DFT results

formula  case  theory  remark  molecular ΔE_ads (negative for binding) [eV]
a-HfO₂ with a surface OH coverage of 6.7 per nm²  HfCl4 adsorbed on a full inhibitor layer of 1-hexyne (bound by BuCCH + OH* → C6H9* + H2O; 5.0 per nm²), 1.19 nm² surface unit cell  ωB97M-V//r2SCAN+rVV10  not checked against measurements; one patch of a glass that a learned potential made  -0.51
TiN (100), bare  MoO2Cl2 adsorbed on a full inhibitor layer of isopropanol (bound by iPrOH → C3H7O* + ½ H2; 5.0 per nm²), less one molecule per cell,, 1.78 nm² surface unit cell  rev-vdW-DF2//r2SCAN+rVV10  not checked against measurements; it binds more strongly between the inhibitors  -1.22
(2×1)-O/W(110) with 1/2 ML of O at 3-fold sites  tetrakis(dimethylamido)hafnium adsorbed on a full inhibitor layer of (dimethylamino)trimethylsilane (bound by SiMe3(NMe2) → SiC3H9* + C2H6N*; 1.2 per nm²), less one molecule per cell,, 1.70 nm² surface unit cell  r2SCAN+rVV10  not checked against measurements  -2.96
bare Ru(0001)  HfCl4 adsorbed on a full inhibitor layer of (dimethylamino)dimethyl(octyl)silane (bound by SiMe2(nOct)(NMe2) → SiC12H28N* + ½ H2; 1.9 per nm²), less one molecule per cell,, 1.57 nm² cell  rev-vdW-DF2//r2SCAN+rVV10  not checked against measurements; it binds more strongly between the inhibitors; the reference layer relaxed to a lower form  -0.41
SiO₂(101) (α-cristobalite, 4.9 single SiOH/nm²)  tricarbonyl(trimethylenemethane)ruthenium adsorbed, 1.63 nm² surface unit cell  HSE06-D3(BJ)//r2SCAN+rVV10  not checked against measurements  -0.66
Cu (111), bare  (cyclopentadienyl)tris(dimethylamido)hafnium adsorbed on a full inhibitor layer of butyltrihydroxysilane (bound by Si(nBu)(OH)3 → SiC4H11O3* + ½ H2; 5.4 per nm²), less one molecule per cell,, 1.48 nm² surface unit cell  r2SCAN+rVV10  not checked against measurements; the reference layer relaxed to a lower form  -0.58